DFT results

## Pt2Ni2GeSi3 [Pm]
DFT-PBEsol results
electronic density of states near the Fermi level (within about 0.2 eV): 0.242 states/eV per atom

## Au2Cu [P-3m1], (0001) plane strained biaxially by -0.75%
r2SCAN+D4 results
electronic density of states near the Fermi level (within about 0.2 eV): 0.272 states/eV per atom
mean Fermi speed: 12.17 10⁵ m/s

## NbWS3Se [P3m1], +2% uniaxial deformation along [11-20]
optB86b-vdW results
electronic density of states near the Fermi level (within about 0.2 eV): 0.455 states/eV per atom

## FeCoPtNi [Pmmm]
DFT-r2SCAN results
electronic density of states near the Fermi level (within about 0.2 eV): 0.465 states/eV per atom
spin polarisation near the Fermi level: -37.14 %
largest single-site spin moment (m_max): 3.132 Bohr magnetons

## Nb2CO2, 2D form, biaxially strained in plane by +1%
PW91 results
electronic density of states near the Fermi level (within about 0.2 eV): 0.199 states/eV per atom

## Cu2NF [P-4m2], under 10 GPa
WC results
electronic density of states near the Fermi level (within about 0.2 eV): 0.305 states/eV per atom
mean Fermi speed: 3.645 10⁵ m/s

## HfNi2Si2 [I4/mmm], +1% uniaxial deformation along [001]
RPBE results
electronic density of states near the Fermi level (within about 0.2 eV): 0.563 states/eV per atom
energy difference ΔE with respect to the unstrained lattice: 0.919 meV per atom
longitudinal stress in uniaxial tension (+) or compression (−): 1.622 GPa

## ordered Zr0.5Ti0.5N [P-3m1]
DFT-PBE results
electronic density of states near the Fermi level (within about 0.2 eV): 0.434 states/eV per atom

## TaW2 [Fmmm], (001) plane strained biaxially by -0.75%
DFT (LDA) results
electronic density of states near the Fermi level (within about 0.2 eV): 0.423 states/eV per atom
mean Fermi speed: 8.446 10⁵ m/s
energy difference ΔE with respect to the unstrained lattice: 2.598 meV per atom
average in-plane normal stress (+ tensile, − compressive): -3.563 GPa

## InSbTe3, 2D form, biaxially strained in plane by +3%
DFT-r2SCAN results
remark: doubtful
electronic density of states near the Fermi level (within about 0.2 eV): 0.071 states/eV per atom

## CuZnS2 [P-4m2]
DFT-PBEsol results
electronic density of states near the Fermi level (within about 0.2 eV): 0.628 states/eV per atom
mean Fermi speed: 3.483 10⁵ m/s
Voigt–Reuss–Hill shear modulus: 23.37 GPa
Young's modulus E in the Hill approximation: 64.31 GPa
stiffness matrix element C11: 120.0 GPa
stiffness matrix element C12: 57.76 GPa

## Pd3Si2 [P-6m2]
LAK results
remark: doubtful: it relaxed to a cell whose proportions differ from the given one's by over 8%
electronic density of states near the Fermi level (within about 0.2 eV): 0.357 states/eV per atom

## CoPd2NiGe4 [Pm], -0.5% biaxial strain in the (001) plane
r2SCAN+rVV10 results
electronic density of states near the Fermi level (within about 0.2 eV): 0.308 states/eV per atom

## MnNi2O3 [P-3m1], at the lattice parameters of CuNi2O3
DFT-PBE results
electronic density of states near the Fermi level (within about 0.2 eV): 0.763 states/eV per atom
spin polarisation near the Fermi level: -1.16 %
largest single-site spin moment (m_max): 4.010 Bohr magnetons

## Ti3CoPd2Ge3 [Amm2], +1% uniaxial strain along [001]
DFT-r2SCAN results
electronic density of states near the Fermi level (within about 0.2 eV): 0.698 states/eV per atom
energy difference ΔE with respect to the unstrained lattice: 0.645 meV per atom
longitudinal stress in uniaxial tension (+) or compression (−): 1.508 GPa

## InAuPdSb [F-43m]
RPBE results
electronic density of states near the Fermi level (within about 0.2 eV): 0.758 states/eV per atom
mean Fermi speed: 5.230 10⁵ m/s